Computed values

At the hybrid DFT (HSE06) level, a V_O–2H complex near the o-Hf0.5Zr0.5O2(100)/a-SiO2 interface (5.9 Å from interface 1, on the orthorhombic Hf0.5Zr0.5O2 side) (remark: one site in one model; this method missed its lab check) shows an isotropic Zr-91 hyperfine coupling constant of the atom with the largest spin density, charge state -1 of 25.1 MHz.